DFT results

Calculations on ZrMnGaC (zirconium manganese gallium carbide) (P$\bar{6}$m2) with PET-OMat-S (machine-learned potential) yield a volume of 14.0 Å³/atom.

Calculations on RuNi$_{4}$Al$_{5}$ intermetallic (P4/mmm) with r²SCAN yield a lattice constant a of 2.927 Å, a lattice constant c of 14.10 Å, a density of 6.469 g/cm³, a mean distance to the nearest neighbour of 2.499 Å, a shortest distance from Ni to its first shell of neighbours of 2.485 Å and a longest distance from Ni to its first shell of neighbours of 2.927 Å.